Calculated properties

Crystal & Case & Functional & Remark & Zr 3d binding-energy shift from gaseous ZrF$_{4}$ (Fermi-level reference for the solid, vacuum-level reference for the gas) [eV] \\
\hline
monoclinic ZrO2(010) between TiN(001) electrodes with 5.5 more O per nm² & Zr atom (bonded to 7 O at 2.05 to 2.34 Å; 3.5 Å from the defect's centre; 3.2 Å into the monoclinic ZrO2(010) from the electrode's outer plane) at Y on Zr's site (2.9 Å into the monoclinic ZrO2(010) from the electrode's outer plane) in a stack & LAK ΔSCF on r2SCAN geometries & atoms' shifts narrowly missed their lab check; one small model of the interface; a final state screened by an electron from the metal, up to 1 eV under the poorly screened one; the oxide's binding energies are probably too high & -8.82 \\